{"formula": "Ca2PtO4", "sg": "Cmmm, orthorhombic", "case": "under an applied pressure of 12 GPa", "xc": "MACE-MPA-0 (machine-learned potential)", "volume [Å³/atom]": 13.2}
{"formula": "CdSb2", "sg": "Pa-3, cubic", "xc": "TPSS", "density of states within about 0.4 eV of the Fermi level [states/eV per atom]": 0.612, "energy relative to the I4122 structure [meV/atom]": 150.1}
{"formula": "CuCr4AlSe8", "sg": "F-43m, cubic", "case": "-2% uniaxial deformation along [110]", "xc": "DFT-PBEsol", "density [g/cm³]": 5.585, "mean distance to the nearest neighbour [Å]": 2.415, "shortest distance from Al to its first shell of neighbours [Å]": 2.402, "longest distance from Al to its first shell of neighbours [Å]": 2.413, "mean transverse strain [%]": 0.642}
{"formula": "BaF2", "sg": "P4/nmm", "case": "-0.5% uniaxial strain along [110]", "xc": "DFT-PBEsol", "energy relative to the unstrained cell [meV/atom]": 0.055, "uniaxial stress, positive in tension [GPa]": -0.203}
{"formula": "GeSnC", "sg": "Fdd2, orthorhombic", "xc": "optB86b-vdW", "remark": "doubtful: the cells may differ in a second way, such as a distortion that only some of them made, so their differences needn't come from the stated change", "density of states within about 0.4 eV of the Fermi level [states/eV per atom]": 0.322}
{"formula": "RbAgC2", "sg": "P42/mmc, tetragonal", "case": "fixed CsAgC2 cell", "xc": "DFT-r2SCAN", "elastic constant C33 [GPa]": 9.71, "elastic constant C44 [GPa]": 2.39, "Poisson's ratio (Hill average)": 0.275}
{"formula": "PbCO3", "sg": "Pmmn", "case": "at 4 GPa", "xc": "r2SCAN+rVV10", "remark": "doubtful", "hole mass (harmonic mean over directions) [m_e]": 2.511}
{"formula": "La2RhGa4Ge2", "sg": "I4/mmm, tetragonal", "xc": "DFT-PBEsol", "remark": "without LO-TO splitting", "top optical phonon [cm-1]": 238}